orthorhombic V2B3 (Cmcm) / PBEsol (remark: without LO-TO splitting) / highest Γ-point phonon frequency 943 cm-1